{"formula": "monoclinic ordered Zr0.5Ti0.5Br2", "sg": "Cm", "xc": "r2SCAN+U+rVV10", "hole DOS effective mass [mₑ]": 4.5, "effective density of states in the valence band at room temperature [cm^-3]": 2.4e+20, "separation of the two highest valence bands in the VBM spin channel [eV]": 0.53}
{"formula": "monoclinic C5H4AgN2O6Re", "sg": "P21/c", "xc": "r2SCAN+rVV10", "hole DOS effective mass [mₑ]": 6.3, "effective density of states in the valence band at room temperature [cm^-3]": 4e+20, "valence-band separation Ev1 − Ev2 [eV]": 0.00}
{"formula": "monoclinic Al2Se5", "sg": "C2/m", "xc": "r2SCAN+rVV10", "hole DOS effective mass [mₑ]": 0.96, "effective density of states in the valence band at room temperature [cm^-3]": 2.4e+19, "valence-band separation Ev1 − Ev2 [eV]": 0.51}
{"formula": "orthorhombic PbO", "sg": "Cmce", "xc": "r2SCAN+rVV10", "hole DOS effective mass [mₑ]": 1.8, "effective density of states in the valence band at room temperature [cm^-3]": 6.3e+19, "valence-band separation Ev1 − Ev2 [eV]": 0.35}
{"formula": "orthorhombic RuOBrCl", "sg": "Imm2", "xc": "r2SCAN+rVV10", "hole DOS effective mass [mₑ]": 4.6, "effective density of states in the valence band at room temperature [cm^-3]": 2.5e+20, "separation of the two highest valence bands in the VBM spin channel [eV]": 0.00}
{"formula": "orthorhombic NaBr·H2O", "sg": "Pmma", "xc": "r2SCAN+rVV10", "hole DOS effective mass [mₑ]": 4.1, "effective density of states in the valence band at room temperature [cm^-3]": 2.1e+20, "valence-band separation Ev1 − Ev2 [eV]": 0.00}
{"formula": "orthorhombic Bi3O2F5", "sg": "Pnma", "xc": "r2SCAN", "hole DOS effective mass [mₑ]": 15, "effective density of states in the valence band at room temperature [cm^-3]": 1.4e+21, "valence-band separation Ev1 − Ev2 [eV]": 0.00}
{"formula": "Au4I3Cl", "sg": "Cmm2", "xc": "r2SCAN+rVV10", "hole DOS effective mass [mₑ]": 0.84, "effective density of states in the valence band at room temperature [cm^-3]": 1.9e+19, "valence-band separation Ev1 − Ev2 [eV]": 0.26}
{"formula": "monoclinic BaV2F12", "sg": "C2", "xc": "r2SCAN+rVV10", "hole DOS effective mass [mₑ]": 13, "effective density of states in the valence band at room temperature [cm^-3]": 1.2e+21, "valence-band separation Ev1 − Ev2 [eV]": 0.05}
{"formula": "monoclinic CdSb2O4", "sg": "C2/m", "xc": "r2SCAN+rVV10", "hole DOS effective mass [mₑ]": 1.8, "effective density of states in the valence band at room temperature [cm^-3]": 6.2e+19, "valence-band separation Ev1 − Ev2 [eV]": 0.10}
{"formula": "NpCCl", "sg": "C2/m", "xc": "r2SCAN+rVV10", "hole DOS effective mass [mₑ]": 4.6, "effective density of states in the valence band at room temperature [cm^-3]": 2.4e+20, "separation of the two highest valence bands in the VBM spin channel [eV]": 0.00}
{"formula": "Sb2OS2", "sg": "C2/m", "xc": "r2SCAN+rVV10", "hole DOS effective mass [mₑ]": 1.7, "effective density of states in the valence band at room temperature [cm^-3]": 5.6e+19, "valence-band separation Ev1 − Ev2 [eV]": 0.29}
{"formula": "orthorhombic InGaS3", "sg": "Cmc21", "xc": "r2SCAN+rVV10", "hole DOS effective mass [mₑ]": 3.7, "effective density of states in the valence band at room temperature [cm^-3]": 1.8e+20, "valence-band separation Ev1 − Ev2 [eV]": 0.02}
{"formula": "triclinic LiAu2Br5", "sg": "P1", "xc": "r2SCAN+rVV10", "hole DOS effective mass [mₑ]": 3.8, "effective density of states in the valence band at room temperature [cm^-3]": 1.9e+20, "valence-band separation Ev1 − Ev2 [eV]": 0.38}
{"formula": "monoclinic P2O3", "sg": "P21", "xc": "r2SCAN+rVV10", "hole DOS effective mass [mₑ]": 1.2, "effective density of states in the valence band at room temperature [cm^-3]": 3.1e+19, "valence-band separation Ev1 − Ev2 [eV]": 0.48}
{"formula": "monoclinic PtS2Cl2", "sg": "C2/m", "xc": "r2SCAN+rVV10", "hole DOS effective mass [mₑ]": 1.6, "effective density of states in the valence band at room temperature [cm^-3]": 5.3e+19, "valence-band separation Ev1 − Ev2 [eV]": 0.19}
{"formula": "monoclinic PbPtO4", "sg": "C2/m", "xc": "r2SCAN+rVV10", "hole DOS effective mass [mₑ]": 3.1, "effective density of states in the valence band at room temperature [cm^-3]": 1.4e+20, "valence-band separation Ev1 − Ev2 [eV]": 0.35}
{"formula": "monoclinic BaAs2F8", "sg": "C2/m", "xc": "r2SCAN+rVV10", "hole DOS effective mass [mₑ]": 5.9, "effective density of states in the valence band at room temperature [cm^-3]": 3.6e+20, "valence-band separation Ev1 − Ev2 [eV]": 0.18}
{"formula": "C5H7N2O3PZn", "sg": "P21/c", "xc": "r2SCAN+rVV10", "hole DOS effective mass [mₑ]": 4.6, "effective density of states in the valence band at room temperature [cm^-3]": 2.5e+20, "valence-band separation Ev1 − Ev2 [eV]": 0.00}
{"formula": "orthorhombic ScTeCl", "sg": "Pmmn", "xc": "r2SCAN+rVV10", "hole DOS effective mass [mₑ]": 0.81, "effective density of states in the valence band at room temperature [cm^-3]": 1.8e+19, "valence-band separation Ev1 − Ev2 [eV]": 1.02}
{"formula": "monoclinic Zn2(O2)F4", "sg": "C2/m", "xc": "r2SCAN+rVV10", "hole DOS effective mass [mₑ]": 14, "effective density of states in the valence band at room temperature [cm^-3]": 1.3e+21, "separation of the two highest valence bands in the VBM spin channel [eV]": 0.10}
{"formula": "triclinic C14H8N2O6U", "sg": "P-1", "xc": "r2SCAN+rVV10", "hole DOS effective mass [mₑ]": 12, "effective density of states in the valence band at room temperature [cm^-3]": 1e+21, "valence-band separation Ev1 − Ev2 [eV]": 0.42}
{"formula": "monoclinic Tl2Sr(TeO3)2", "sg": "C2/m", "xc": "r2SCAN+rVV10", "hole DOS effective mass [mₑ]": 1.3, "effective density of states in the valence band at room temperature [cm^-3]": 3.9e+19, "valence-band separation Ev1 − Ev2 [eV]": 0.54}
{"formula": "monoclinic Na(H2SeO3)(HSeO3)", "sg": "Pc", "xc": "r2SCAN", "hole DOS effective mass [mₑ]": 7.9, "effective density of states in the valence band at room temperature [cm^-3]": 5.5e+20, "valence-band separation Ev1 − Ev2 [eV]": 0.00}
{"formula": "orthorhombic PaS2I", "sg": "Pmmn", "xc": "r2SCAN+rVV10", "hole DOS effective mass [mₑ]": 2.1, "effective density of states in the valence band at room temperature [cm^-3]": 7.7e+19, "valence-band separation Ev1 − Ev2 [eV]": 0.16}
{"formula": "ScOCl", "sg": "Pmmn", "xc": "r2SCAN+rVV10", "hole DOS effective mass [mₑ]": 3.6, "effective density of states in the valence band at room temperature [cm^-3]": 1.7e+20, "valence-band separation Ev1 − Ev2 [eV]": 0.00}
{"formula": "TiCl3", "sg": "C2/c", "xc": "r2SCAN+U+rVV10", "hole DOS effective mass [mₑ]": 8.6, "effective density of states in the valence band at room temperature [cm^-3]": 6.3e+20, "separation of the two highest valence bands in the VBM spin channel [eV]": 0.00}
{"formula": "monoclinic Cd2Br3F", "sg": "C2/m", "xc": "r2SCAN+rVV10", "hole DOS effective mass [mₑ]": 3.7, "effective density of states in the valence band at room temperature [cm^-3]": 1.8e+20, "valence-band separation Ev1 − Ev2 [eV]": 0.00}
{"formula": "monoclinic MgICl", "sg": "P21/m", "xc": "r2SCAN+rVV10", "hole DOS effective mass [mₑ]": 2.6, "effective density of states in the valence band at room temperature [cm^-3]": 1.1e+20, "valence-band separation Ev1 − Ev2 [eV]": 0.38}
{"formula": "Sb4(P2Se6)3", "sg": "P21/c", "xc": "r2SCAN+rVV10", "hole DOS effective mass [mₑ]": 2.6, "effective density of states in the valence band at room temperature [cm^-3]": 1e+20, "valence-band separation Ev1 − Ev2 [eV]": 0.00}
{"formula": "HgPdBr6", "sg": "C2/m", "xc": "r2SCAN+rVV10", "hole DOS effective mass [mₑ]": 5.3, "effective density of states in the valence band at room temperature [cm^-3]": 3.1e+20, "valence-band separation Ev1 − Ev2 [eV]": 0.00}
{"formula": "monoclinic MnTa2S6", "sg": "C2/m", "xc": "r2SCAN+rVV10", "hole DOS effective mass [mₑ]": 6.0, "effective density of states in the valence band at room temperature [cm^-3]": 3.7e+20, "separation of the two highest valence bands in the VBM spin channel [eV]": 0.06}